Compound & Space group & Case & Functional & Mean strain normal to the load axis [%] \\
\hline
MgHgO₂ & R-3m & +1% axial strain in the [1-100] direction & HSE06 hybrid DFT & -0.187 \\
Ag₄Cl₃Br & I-42m & +0.75% axial strain in the [001] direction & r2SCAN meta-GGA & -0.384 \\
tetragonal palladous oxide & P4₂/mmc & +2% axial strain in the [001] direction & r2SCAN meta-GGA & -0.926 \\
tetragonal yttrium dicarbide & I4/mmm & -2% axial strain in the [110] direction & r2SCAN meta-GGA & 0.274 \\
Co₂Al₂Si & P-3m1 & -2% axial strain in the [0001] direction & r2SCAN meta-GGA & 0.396 \\
Sr₂PtAl & R3m & -1% axial strain in the [11-20] direction & r2SCAN meta-GGA & 0.439 \\
HfSnS₂Se₂ & Cm & -4.5% axial strain in the [001] direction & r²SCAN+D3(BJ) & 1.146 \\
InAl₄PAs₄ & R3m & +1.5% axial strain in the [0001] direction & r2SCAN meta-GGA & -0.298 \\